formula & space group & method & computed bandgap [eV] \\
\hline
NaPuAs₂O₇ & P1, #1 & HSE06 & 3.50 \\
Ca2Mn3CuGe4 & P-4m2 & HSE06 & 0.00 \\
NaLi₂BP₂O₈ & P1̄, #2 & HSE06 & 7.93 \\
Cs₂NbBr₂Cl₄ & I4/mmm, #139 & r2SCAN+rVV10 & 0.24 \\